DFT results

Task: estimate the r²SCAN + T-matrix and Boltzmann transport result for Nb on Si's site in diamond cubic Si (Fd-3m) (charge -1, 2 unpaired electrons, no free-carrier scattering) (remark: this method missed its lab check on dopants that give free carriers; leaves out scattering by the defect's spin or reorientation; rough, as it's largely extrapolated to long waves).
Answer: lattice thermal conductivity at 300 K (1e21 defects/cm³) 24.1 W/(m K)

Task: estimate the r2SCAN result for W migration by the interstitial mechanism in MoN (Pnma) (axes b < c < a).
Answer: Bader charge of W (in the lowest state) 1.70 e, magnetic moment of W (in the lowest state) 0.0 μB, relaxation volume (in the lowest state) 23.7 Å³, shortest W-N distance (in the lowest state) 2.11 Å and shortest W-Mo distance (in the lowest state) 2.67 Å

Task: estimate the r²SCAN-D4/SMD//B3LYP-D4 result for the aqueous oxidation of the Ge-H bond of GeH(GeH3)2-H (a cluster model of germanium) by HO2⁻ (3 further explicit waters, etchant at 1 mol/L, one-step oxidation) (remark: this method missed its lab check).
Answer: Gibbs energy of the reactant complex relative to the separated reactants (25 °C) 19.6 kJ/mol, Gibbs energy of the transition state relative to the separated reactants (Ge-O forms, H-O forms, Ge-H breaks and O-O breaks, 25 °C) 73.7 kJ/mol and Gibbs energy of the product complex relative to the separated reactants (25 °C) -335.2 kJ/mol

Task: estimate the r²SCAN+rVV10//rev-vdW-DF2 result for cleavage of adsorbed cyclo[CH(SiCl)CHCHCHCH] into adsorbed cyclopentadienyl and adsorbed SiCl on the Si-terminated CoSi<sub>2</sub>(111) surface (remark: not checked against measurements).
Answer: reaction energy (each species adsorbed separately) -0.32 eV

Task: estimate the r²SCAN ΔSCF on r²SCAN+rVV10 geometries result for an F atom (bonded to C; one of 3 alike) of intact adsorbed CF4 on Al<sub>2</sub>O<sub>3</sub>(0001) (α phase, clean surface) (0.73 nm⁻² coverage) (remark: not checked against measurements).
Answer: core-level F 1s binding-energy shift (relative to F bonded to C in gaseous CF4) -0.06 eV, initial-state part of the F 1s shift (relative to F bonded to C in gaseous CF4) 0.96 eV and final-state (screening) part of the F 1s shift (relative to F bonded to C in gaseous CF4) -1.02 eV

Task: estimate the r2SCAN result for the F-43m SiGe host with gallium incorporated at 3.7% of the silicon lattice positions (8.7×10²⁰ cm⁻³) (periodically doped ordered alloy, neutral impurities, r2SCAN cell parameters from before doping) (remark: not checked against measurements).
Answer: change from spin-orbit coupling in the Fermi level's depth in the band (undoped host with as many holes in rigid bands) 0.055 eV

Q: What does PBEsol (partly with r²SCAN force constants) + T-matrix and Boltzmann transport give for H on P's site in zinc-blende BP (F-43m) (neutral, H relaxed off the site, 1e20 defects/cm³) (remark: the same calculation in r2SCAN missed its lab check; from a small supercell, whose images affect the defect strongly)?
A: The lattice thermal conductivity at 200 K is 234 W/(m K), the lattice thermal conductivity at 400 K is 116 W/(m K) and the lattice thermal conductivity at 600 K is 84.7 W/(m K).

Task: estimate the harmonic transition-state theory on RPBE//rev-vdW-DF2 result for the reaction CH3N* → CH2N* + H* on Si-terminated TaSi2(10-12) (remark: the surface itself rearranges).
Answer: log10 of the forward rate constant in s⁻¹ (200 °C) 2.0, log10 of the forward rate constant in s⁻¹ (300 °C) 3.9, log10 of the forward rate constant in s⁻¹ (400 °C) 5.2 and log10 of the backward rate constant in s⁻¹ (300 °C, per site at unit coverages) 7.8

Q: What does r²SCAN + Boltzmann transport give for Si-terminated C54 TiSi2(010) with one adsorbed C atom per cell (cut with its top layer 0.72 Å above the next (Ti) layer, 163 Å² surface cell, with a the shortest axis and c the longest) (remark: this method missed its lab check on pure metals; the bare face reconstructs in this cell)?
A: The diffuseness 1 - p of electron scattering (share of drift momentum lost, 0 if specular) is 0.718, the added resistivity times thickness per surface of a thick film (averaged over current directions) is 13.90 μΩ cm nm, the added resistivity times thickness per surface of a thick film (current along [100]) is 13.33 μΩ cm nm, the added resistivity times thickness per surface of a thick film (current along [001]) is 14.48 μΩ cm nm, the diffuse-scattering cross-section per defect is 46.7 Å² and the rise in resistivity times thickness over the clean surface's, scaled to one defect per nm² is 9.03 μΩ cm nm.

Q: What does HSE06 band edges on the r²SCAN+rVV10 line-up give for a shorted capacitor of polar (Pca21) Hf0.5Zr0.5O2 (001) between Si-ended CoSi2(001) electrodes (10 cation planes thick, ordered alloy, fluorite-type CoSi2 strained to fit the film, abrupt single-domain model, polarization counted from cubic fluorite) (remark: this method missed its lab check; the electrode is strained by up to 5.1%)?
A: The electron barrier (interface that the polarization points away from) is 1.98 eV, the electron barrier (interface that the polarization points toward) is 1.93 eV, the hole barrier (interface that the polarization points away from) is 3.76 eV and the hole barrier (interface that the polarization points toward) is 3.81 eV.

Task: estimate the PBE0-D3(BJ)//ωB97X-D3(BJ) result for the gas-phase ion-pair formation e⁻ + c-C4F8 → c-C4F7⁺ + F⁻ + e⁻ (parent molecule: octafluorocyclobutane) (remark: not checked against measurements).
Answer: thermochemical threshold energy at 0 K 11.64 eV

Q: What does PBE0-D3(BJ) give for the gas-phase reaction SnBr4 + NH3 → SnBr3(NH2) + HBr (remark: not checked against measurements)?
A: The reaction enthalpy at 298 K is 89.7 kJ/mol and the reaction entropy at 298 K and 1 bar is 28 J/(mol K).